Calculated properties

With HSE06 on r²SCAN geometries, we obtain for an H atom (of a hydroxyl; nearest O at 0.971 and 2.15 Å; its O has Zn at 2.03 Å (which has 4 O), Zn at 2.11 Å (4 O), Zn at 2.12 Å (4 O)) at interstitial H (charge +1; as a hydroxyl; nearest metals Zn at 2.5 Å, Zn at 2.6 Å, Zn at 2.6 Å, In at 2.7 Å and In at 3.2 Å) in low-density non-crystalline InGaZnO4 (mass density 5.24 g/cm³) (remark: such values missed their lab check, which had only other elements; a learned potential made the glass; includes a lasting rearrangement of the glass) a ²H C_Q of 0.284 MHz and an electric field gradient asymmetry parameter of 0.03.

Calculations on the gas-phase reaction CH2C(OH)CHCO → CH2CCCO + H2O with ωB97M(2)//PBE0-D3(BJ) (remark: the same calculation in ωB97M-V missed its lab check on main-group barriers) yield an Eyring activation enthalpy at 298 K (single step) of 269.2 kJ mol⁻¹.

With r²SCAN+rVV10//rev-vdW-DF2, we obtain for the bond-breaking step that turns adsorbed NH2N into adsorbed NHN plus hydrogen adatom on Hf/N-terminated HfN(100) (remark: not checked against measurements; the program warned about an electronic state) a Δ_rE for separately adsorbed species of -0.68 eV.

With RPBE + dilute-defect thermodynamics, we obtain for the point defect Hf_i in hafnium monosilicide (HfSi) (Pnma, no. 62) (Hf-Hf split interstitial on the Hf site, lowest-energy configuration found) (remark: not checked against measurements) an apparent defect formation energy at 300 °C, stoichiometric composition of 8.93 eV, an apparent defect formation energy at 300 °C, 0.2 at.% excess Hf of 6.93 eV and an apparent defect formation energy at 300 °C, 0.2 at.% excess Si of 10.37 eV.

With transition-state theory on HSE06-D3(BJ)//r²SCAN+rVV10, we obtain for the reaction SiH3CH3(g) → SiH2CH3* + H* (dissociative adsorption) at the two atoms of one dimer (bare Ge and bare Ge) on clean Si(001)-(2×1) capped with a single atomic layer of Ge (surface supercell of 2.36 nm²) (remark: r2SCAN+rVV10 missed its lab check on barriers) a log10 k (s⁻¹) for barrier crossing from the adsorbed state, 800 °C of 9.2 and a log10 k (s⁻¹) for barrier crossing from the adsorbed state, 1000 °C of 9.7.

Calculations on Cu substituting for one Al atom at a depth of 4.0 Å in Al-terminated Al3Ta(110) with rev-vdW-DF2 (remark: this method missed its lab check on pure metals) yield a formation energy of substitutional Cu on the Al site (referenced to the elemental solids) of 0.63 eV.

With DFT-r2SCAN, we obtain for a nearest-neighbor H_i–O_i pair in α-alumina (R-3c, no. 167) (charge +1, atom: O with 1 O at 1.46 Å and 2 Al at 1.86 to 1.99 Å, part of the defect) a net Bader charge on O in the ground state of -0.88 e and a shift in the QTAIM atomic charge of O from its value in the defect-free crystal of 0.79 e.

Calculations on gaseous Si(NH3) (name: amminesilicon) with ωB97M-V without VV10//ωB97X-D3(BJ) (remark: not checked against measurements) yield an average static electronic dipole polarizability of 9.84 Å³.

Calculations on the reaction RuEt(CO)2* + H2 → RuH(CO)2* + C2H6 (with further changes of bonds) on Si(100)-(2×1), with one H on each dimer atom, carrying the product of Si-H* + RuCpEt(CO)2 → Si-RuEt(CO)2* + CpH (supercell area of 1.18 nm²) with optB88-vdW//r²SCAN+rVV10 (remark: not checked against measurements; other bonds change too) yield a ΔE_r for forming the adsorbed products from the non-interacting reactants of -0.82 eV, an energy of the separated products relative to the separated reactants of -0.58 eV and a by-product desorption energy of 0.24 eV.

With r²SCAN on r²SCAN+rVV10 geometries, we obtain for a Si atom (bonded to N and 3 C) of intact adsorbed SiMe3(NMe2) on distorted form of the adsorbate-free c-TaN(100) surface (coverage = 0.65/nm2) (remark: the thin slab distorts; the surface is metastable, as it has a lower form; at best metastable, as a reacted form is lower) a Si Bader charge (ground state) of 2.84 e.

With rev-vdW-DF2, we obtain for an ordered monolayer of the carboxylic acid C9H18O2 (R-COOH → RCOO* + H*, R = octyl, H* on a surface anion) on bare (101) surface of anatase TiO2 (remark: not checked against measurements; a small difference, which magnifies errors; at one density or more, protons moved, so the layer isn't quite the equation's product) a reaction energy per additional molecule as coverage goes from 2.58 to 3.45 nm⁻² (negative if favourable) of -1.8 eV and a reaction energy per additional molecule as coverage goes from 3.45 to 5.17 nm⁻² (negative if favourable) of -1.7 eV.

Calculations on the Si-terminated MoSi2(10-11) slab (hexagonal bulk structure) with SiCl3N(CH3)2 adsorbed with r²SCAN+rVV10//rev-vdW-DF2 (remark: the same calculation in rev-vdW-DF2 missed its lab check) yield an E_ad (negative = bound) of -0.68 eV and a formation energy w.r.t. CH4(g), NH3(g), SiH4(g), HCl(g) and H2(g) of -1.68 eV.

With transition-state theory on HSE06-D3(BJ)//r²SCAN+rVV10, we obtain for bis(ethylcyclopentadienyl)ruthenium adsorbed on a full inhibitor layer of octylphosphonic acid (bound by OctPO3H2 + OH* → PC8H18O3* + H2O; 0.7 per nm²) on methylated amorphous SiO2 with 2.8 Si-CH3/nm² and 1.4 OH/nm² (model of SiOCH) (at a gas pressure of 10 Pa, in a 1.45 nm² simulation cell) (remark: not checked against measurements; one patch of a glass that a learned potential made; the slab may have a lower form; with estimated vibrations) a log10 of the equilibrium fractional coverage of the molecular (non-dissociated) precursor state at 250 °C, ignoring its reactions of -5.5.

Calculations on the dissociation of adsorbed CHCC into adsorbed CH and C2 on Si-terminated C49 TiSi2(021) (lattice parameters a < c < b) with harmonic transition-state theory on RPBE//rev-vdW-DF2 yield a log10(k_f/s⁻¹) at 200 °C of -3.4, a log10(k_f/s⁻¹) at 300 °C of -0.6, a log10(k_f/s⁻¹) at 400 °C of 1.5 and a log10 of the reverse rate coefficient in s⁻¹ per surface site at 300 °C, for unit coverages of the reacting species of 0.0.

Calculations on the I-loss channel forming CH2F⁻ in DEA to gaseous CH2FI with PBE0-D3(BJ)//ωB97X-D3(BJ) (remark: not checked against measurements) yield a thermochemical onset at 0 K of 2.23 eV.

With PBE0-D3(BJ)//ωB97X-D3(BJ), we obtain for the IrCl(CO)3···H pre-reaction complex for gas-phase abstraction leading to Ir(CO)3 + HCl (spin-1/2 state) (remark: not checked against measurements; strong spin-orbit coupling is left out) an enthalpy change from the free reactants at 298 K of -151.1 kJ mol⁻¹.